Calculated properties

At the Eliashberg theory (on r²SCAN's linear response, with PBEsol's spin-orbit correction) level, Lu3Sb2S (space group P-3m1, trigonal) shows a γ (r2SCAN, with SOC correction if any) of 4.88 mJ/(mol K²), a r2SCAN superconducting critical temperature from the anisotropic Eliashberg equations with any spin–orbit coupling (SOC) correction applied of 0.0 K, a λ of 0.36, an isotropic Migdal–Eliashberg critical temperature of 0.0 K, an electron–phonon coupling constant times mean square phonon energy (r2SCAN, including any spin–orbit correction) of 82 meV² and an α²F-weighted log-average phonon energy from r2SCAN, including any correction for SOC of 11.6 meV.
At the AMSET without the carriers' screening of phonons (r²SCAN's bands fitted to HSE06's, with spin-orbit coupling) level, Cd4ZnTe5 (space group R3m, rhombohedral) shows a POP share of the total hole scattering rate at 600 K (pure crystal) of 94 %, a p-type power factor anisotropy at 600 K (AMSET, best-axis peak over worst-axis value at the same doping) of 1.5, a maximum p-type power factor along the best axis at 600 K from AMSET of 10.4 μW/(cm K²), an electrical conductivity σ computed with AMSET for 10¹⁹ cm⁻³ hole doping at 600 K of 33 S/cm and a μp from AMSET at 600 K and 10¹⁹ holes/cm³ of 20 cm²/(V s).